hexagonal Mn$_2$NiN (P6$_3$/mmc) was studied in r2SCAN, where its mean Bader charge (Mn) equals 1.00 e, its mean Bader charge (Ni) equals -0.49 e and its mean Bader charge (N) equals -1.50 e.

Hf3NiSb7 (Pnma) was studied in r2SCAN, where its mean Bader charge (Hf) equals 1.49 e, its mean Bader charge (Ni) equals -0.28 e and its mean Bader charge (Sb) equals -0.60 e.

Within r2SCAN, PdPtCuAu (P4mm) is found to have a mean Bader charge (Pd) of 0.08 e, a mean Bader charge (Pt) of -0.29 e, a mean Bader charge (Cu) of 0.40 e and a mean Bader charge (Au) of -0.19 e.

CoPtP (P4/nmm) was studied in r2SCAN, where its mean Bader charge (Co) equals 0.20 e, its mean Bader charge (Pt) equals -0.14 e and its mean Bader charge (P) equals -0.06 e.

LaRhBi2 (P4/nmm) was studied in r2SCAN+rVV10, where its mean Bader charge (La) equals 1.48 e, its mean Bader charge (Rh) equals -0.71 e and its mean Bader charge (Bi) equals -0.39 e.

Within r2SCAN+U, MnTe2O5 (Pbcn) is found to have a mean Bader charge (Mn) of 1.60 e, a mean Bader charge (Te) of 2.37 e and a mean Bader charge (O) of -1.27 e.

monoclinic KLa$_2$NbO$_6$ (C2/m) was studied in r2SCAN, where its mean Bader charge (K) equals 0.84 e, its mean Bader charge (La) equals 2.16 e, its mean Bader charge (Nb) equals 2.71 e and its mean Bader charge (O) equals -1.31 e.

Within r2SCAN, monoclinic Na$_2$MnCr$_2$Se$_6$ (C2/m) is found to have a mean Bader charge (Na) of 0.86 e, a mean Bader charge (Mn) of 1.21 e, a mean Bader charge (Cr) of 1.28 e and a mean Bader charge (Se) of -0.91 e.

orthorhombic Ga$_2$GeSe$_4$ (Cccm) was studied in r2SCAN, where its mean Bader charge (Ga) equals 1.07 e, its mean Bader charge (Ge) equals 0.83 e and its mean Bader charge (Se) equals -0.74 e.

Within r2SCAN, monoclinic NaHg$_2$AlF$_8$ (C2/m) is found to have a mean Bader charge (Na) of 0.91 e, a mean Bader charge (Hg) of 1.37 e, a mean Bader charge (Al) of 2.64 e and a mean Bader charge (F) of -0.79 e.

Within r2SCAN, monoclinic NaBiP$_4$O$_{12}$ (P2$_1$/c) is found to have a mean Bader charge (Na) of 0.91 e, a mean Bader charge (Bi) of 2.26 e, a mean Bader charge (P) of 3.88 e and a mean Bader charge (O) of -1.56 e.

Within r2SCAN+rVV10, orthorhombic Ba$_2$AlAsSe$_5$ (Pnma) is found to have a mean Bader charge (Ba) of 1.48 e, a mean Bader charge (Al) of 2.22 e, a mean Bader charge (As) of 0.60 e and a mean Bader charge (Se) of -1.15 e.